DFT results

ilmenite-type cadmium metastannate / PET-OMAD-S+D3(BJ) (machine-learned potential) / V/N 13 A^3/atom
C6H2F4O2 (space group P21/c), +3% biaxial strain in (010), no Poisson relaxation / HSE06+D3(BJ) / wavenumber of the lowest-lying optical phonon at the Brillouin zone centre (negative if imaginary) 31.06 cm-1